Calculated properties

When SrCa4Sn15 (P4/mmm) is calculated with DFT-r2SCAN, the mean atoms-in-molecules (AIM) charge on Sr is 1.28 e, the mean atoms-in-molecules (AIM) charge on Ca is 1.33 e and the mean atoms-in-molecules (AIM) charge on Sn is -0.44 e.

When ordered Rb0.5Li0.5FeCl4 (No. 12) is calculated with r2SCAN+U+rVV10, the mean atoms-in-molecules (AIM) charge on Rb is 0.90 e, the mean atoms-in-molecules (AIM) charge on Li is 0.92 e, the mean atoms-in-molecules (AIM) charge on Fe is 1.62 e and the mean atoms-in-molecules (AIM) charge on Cl is -0.63 e.

We ran r2SCAN+rVV10 on CH6MnN10 (No. 14) and found that its mean atoms-in-molecules (AIM) charge on Mn is 1.56 e, its mean atoms-in-molecules (AIM) charge on C is 0.25 e, its mean atoms-in-molecules (AIM) charge on N is -0.35 e and its mean atoms-in-molecules (AIM) charge on H is 0.29 e.

When Bi1 Ga1 O6 Te1 (No. 149) is calculated with DFT-r2SCAN, the mean atoms-in-molecules (AIM) charge on Bi is 2.13 e, the mean atoms-in-molecules (AIM) charge on Ga is 2.02 e, the mean atoms-in-molecules (AIM) charge on Te is 3.42 e and the mean atoms-in-molecules (AIM) charge on O is -1.26 e.

We ran r2SCAN+rVV10 on I3 In1 Rb2 (No. 12) and found that its mean atoms-in-molecules (AIM) charge on Rb is 0.82 e, its mean atoms-in-molecules (AIM) charge on In is 0.64 e and its mean atoms-in-molecules (AIM) charge on I is -0.76 e.

When Rb3AsO3S (P21/m) is calculated with DFT-r2SCAN, the mean atoms-in-molecules (AIM) charge on Rb is 0.85 e, the mean atoms-in-molecules (AIM) charge on As is 2.40 e, the mean atoms-in-molecules (AIM) charge on O is -1.30 e and the mean atoms-in-molecules (AIM) charge on S is -1.05 e.

When Li7 Np1 O6 (No. 146) is calculated with r2SCAN+U, the mean atoms-in-molecules (AIM) charge on Li is 0.88 e, the mean atoms-in-molecules (AIM) charge on Np is 2.60 e and the mean atoms-in-molecules (AIM) charge on O is -1.46 e.

When F6 Hg1 Na1 Rh1 (No. 163) is calculated with DFT-r2SCAN, the mean atoms-in-molecules (AIM) charge on Na is 0.90 e, the mean atoms-in-molecules (AIM) charge on Hg is 1.39 e, the mean atoms-in-molecules (AIM) charge on Rh is 1.68 e and the mean atoms-in-molecules (AIM) charge on F is -0.66 e.

We ran DFT-r2SCAN on N2 O3 Ti3 (No. 36) and found that its mean atoms-in-molecules (AIM) charge on Ti is 2.22 e, its mean atoms-in-molecules (AIM) charge on O is -1.25 e and its mean atoms-in-molecules (AIM) charge on N is -1.46 e.

When GeO (I4/m) is calculated with r2SCAN+rVV10, the mean atoms-in-molecules (AIM) charge on Ge is 1.31 e and the mean atoms-in-molecules (AIM) charge on O is -1.31 e.

When Al3 In2 Rh1 Y3 (No. 189) is calculated with DFT-r2SCAN, the mean atoms-in-molecules (AIM) charge on Y is 1.59 e, the mean atoms-in-molecules (AIM) charge on Rh is -2.95 e, the mean atoms-in-molecules (AIM) charge on In is -1.79 e and the mean atoms-in-molecules (AIM) charge on Al is 0.59 e.

When ordered LiHg0.5Cd0.5I3 (No. 146) is calculated with r2SCAN+rVV10, the mean atoms-in-molecules (AIM) charge on Li is 0.90 e, the mean atoms-in-molecules (AIM) charge on Hg is 0.48 e, the mean atoms-in-molecules (AIM) charge on Cd is 0.89 e and the mean atoms-in-molecules (AIM) charge on I is -0.53 e.

When Ba1 Ir1 La1 O6 (No. 149) is calculated with DFT-r2SCAN, the mean atoms-in-molecules (AIM) charge on Ba is 1.68 e, the mean atoms-in-molecules (AIM) charge on La is 2.16 e, the mean atoms-in-molecules (AIM) charge on Ir is 2.42 e and the mean atoms-in-molecules (AIM) charge on O is -1.04 e.

When Al3 Au8 In2 (No. 65) is calculated with DFT-r2SCAN, the mean atoms-in-molecules (AIM) charge on Au is -0.96 e, the mean atoms-in-molecules (AIM) charge on In is 0.79 e and the mean atoms-in-molecules (AIM) charge on Al is 2.04 e.

We ran DFT-r2SCAN on Mn1 Na4 S8 Sn3 (No. 166) and found that its mean atoms-in-molecules (AIM) charge on Na is 0.85 e, its mean atoms-in-molecules (AIM) charge on Mn is 1.28 e, its mean atoms-in-molecules (AIM) charge on Sn is 1.47 e and its mean atoms-in-molecules (AIM) charge on S is -1.14 e.

When RbAmPo2 (R-3m) is calculated with r2SCAN+rVV10, the mean atoms-in-molecules (AIM) charge on Rb is 0.76 e, the mean atoms-in-molecules (AIM) charge on Am is 1.41 e and the mean atoms-in-molecules (AIM) charge on Po is -1.09 e.

When Ba8 O2 Pt1 (No. 12) is calculated with r2SCAN+rVV10, the mean atoms-in-molecules (AIM) charge on Ba is 0.61 e, the mean atoms-in-molecules (AIM) charge on Pt is -1.90 e and the mean atoms-in-molecules (AIM) charge on O is -1.49 e.

When C16H32N2O9 (No. 5) is calculated with r2SCAN+rVV10, the mean atoms-in-molecules (AIM) charge on C is 0.37 e, the mean atoms-in-molecules (AIM) charge on H is 0.22 e, the mean atoms-in-molecules (AIM) charge on O is -1.21 e and the mean atoms-in-molecules (AIM) charge on N is -1.05 e.

We ran r2SCAN+rVV10 on C8H6N2S3 (No. 14) and found that its mean atoms-in-molecules (AIM) charge on C is 0.07 e, its mean atoms-in-molecules (AIM) charge on H is 0.27 e, its mean atoms-in-molecules (AIM) charge on N is -1.32 e and its mean atoms-in-molecules (AIM) charge on S is 0.15 e.

We ran DFT-r2SCAN on Pd1 Sn1 Sr2 (No. 38) and found that its mean atoms-in-molecules (AIM) charge on Sr is 1.32 e, its mean atoms-in-molecules (AIM) charge on Pd is -1.41 e and its mean atoms-in-molecules (AIM) charge on Sn is -1.23 e.

We ran DFT-r2SCAN on Zr2MnOs3 (R-3m) and found that its mean atoms-in-molecules (AIM) charge on Zr is 1.63 e, its mean atoms-in-molecules (AIM) charge on Mn is 0.37 e and its mean atoms-in-molecules (AIM) charge on Os is -1.21 e.

When Li1 Mo1 O4 Si1 (No. 63) is calculated with r2SCAN+U, the mean atoms-in-molecules (AIM) charge on Li is 0.90 e, the mean atoms-in-molecules (AIM) charge on Mo is 2.02 e, the mean atoms-in-molecules (AIM) charge on Si is 3.31 e and the mean atoms-in-molecules (AIM) charge on O is -1.56 e.

We ran DFT-r2SCAN on Pb3Ga3SbSi2O14 (P321) and found that its mean atoms-in-molecules (AIM) charge on Pb is 1.50 e, its mean atoms-in-molecules (AIM) charge on Ga is 1.98 e, its mean atoms-in-molecules (AIM) charge on Sb is 3.09 e, its mean atoms-in-molecules (AIM) charge on Si is 3.30 e and its mean atoms-in-molecules (AIM) charge on O is -1.44 e.

When La2Ce2O7 (Fd-3m) is calculated with DFT-r2SCAN, the mean atoms-in-molecules (AIM) charge on La is 2.18 e, the mean atoms-in-molecules (AIM) charge on Ce is 2.33 e and the mean atoms-in-molecules (AIM) charge on O is -1.29 e.

When Ba2 Sb6 Sn3 (No. 62) is calculated with r2SCAN+rVV10, the mean atoms-in-molecules (AIM) charge on Ba is 1.28 e, the mean atoms-in-molecules (AIM) charge on Sn is 0.25 e and the mean atoms-in-molecules (AIM) charge on Sb is -0.55 e.

When Ge3 Se2 Te1 (No. 36) is calculated with r2SCAN+rVV10, the mean atoms-in-molecules (AIM) charge on Ge is 0.58 e, the mean atoms-in-molecules (AIM) charge on Te is -0.39 e and the mean atoms-in-molecules (AIM) charge on Se is -0.68 e.

We ran r2SCAN+rVV10 on C4H14Br2N2O (No. 15) and found that its mean atoms-in-molecules (AIM) charge on C is 0.27 e, its mean atoms-in-molecules (AIM) charge on H is 0.27 e, its mean atoms-in-molecules (AIM) charge on O is -1.22 e, its mean atoms-in-molecules (AIM) charge on N is -1.10 e and its mean atoms-in-molecules (AIM) charge on Br is -0.74 e.

When C1 Co6 Ge2 (No. 123) is calculated with DFT-r2SCAN, the mean atoms-in-molecules (AIM) charge on Co is 0.18 e, the mean atoms-in-molecules (AIM) charge on Ge is 0.00 e and the mean atoms-in-molecules (AIM) charge on C is -1.09 e.

When Cs2CaH2F2 (I4/mmm) is calculated with DFT-r2SCAN, the mean atoms-in-molecules (AIM) charge on Cs is 0.82 e, the mean atoms-in-molecules (AIM) charge on Ca is 1.61 e, the mean atoms-in-molecules (AIM) charge on H is -0.76 e and the mean atoms-in-molecules (AIM) charge on F is -0.86 e.

When Al1 C1 Sc1 Zr2 (No. 123) is calculated with DFT-r2SCAN, the mean atoms-in-molecules (AIM) charge on Sc is 1.49 e, the mean atoms-in-molecules (AIM) charge on Zr is 1.30 e, the mean atoms-in-molecules (AIM) charge on Al is -1.70 e and the mean atoms-in-molecules (AIM) charge on C is -2.39 e.

When LaZn2 (Fd-3m) is calculated with DFT-r2SCAN, the mean atoms-in-molecules (AIM) charge on La is 1.12 e and the mean atoms-in-molecules (AIM) charge on Zn is -0.56 e.

When Ag1 La5 Si3 (No. 189) is calculated with DFT-r2SCAN, the mean atoms-in-molecules (AIM) charge on La is 1.25 e, the mean atoms-in-molecules (AIM) charge on Ag is -0.77 e and the mean atoms-in-molecules (AIM) charge on Si is -1.82 e.